Simulation summary

Calculations on Ta(NtBu)(NEt2)3 adsorbed on Si(111), with one H on each top Si atom (0.65 intact molecules per nm²) with ωB97M-V//r²SCAN+rVV10 (remark: not checked against measurements) yield an E$_{ad}$ (negative values indicate attraction to the surface) of -0.92 eV.
Calculations on SiH2(NHtBu)2 adsorbed on amorphous Al2O3 with 7.2 F per nm² (0.45 intact molecules per nm²) with HSE06-D3//r²SCAN+rVV10 (remark: not checked against measurements; one small patch, and a learned potential made the glass; the surface is metastable, as it has a lower form; a bond of the surface opens) yield an E$_{ad}$ (negative values indicate attraction to the surface) of -2.08 eV.
With rev-vdW-DF2, we obtain for SiBr$_{4}$ on unpassivated, bare Cu(111) (1.14 intact molecules per nm²) (remark: the same calculation in r2SCAN+rVV10 missed its lab check; at best metastable, as a reacted form is lower in r2SCAN+rVV10) an E$_{ad}$ (negative values indicate attraction to the surface) of -0.54 eV.
With rev-vdW-DF2//r²SCAN+rVV10, we obtain for NH$_{3}$* on rutile GeO$_{2}$(110) fluorinated with 5.6 on-top and 5.6 bridging F per nm² (0.93 intact molecules per nm²) (remark: not checked against measurements; depends on the slab's thickness) an E$_{ad}$ (negative values indicate attraction to the surface) of -0.38 eV.